Calculated properties

According to r²SCAN+rVV10, dicobalt hexacarbonyl tert-butylacetylene adsorbed on amorphous SiO2 with 4.1 Si-CH3 per nm² (coverage 0.69 per nm², intact) (remark: one small patch, and a learned potential made the glass) has a shortest nonbonded distance from adsorbate H to surface O of 2.31 Å and a largest change in Co-C bond length on adsorption of -0.010 Å. At the r²SCAN+rVV10 level, Ti(NMe2)4 adsorbed on 4H-SiC(0001), with one OH on each top Si atom (coverage 1.02 per nm², intact) (remark: an idealized termination) shows a shortest nonbonded distance from adsorbate H to surface O of 2.40 Å, a largest change in Ti-N bond length on adsorption of 0.018 Å and a largest change in C-H bond length on adsorption of 0.011 Å.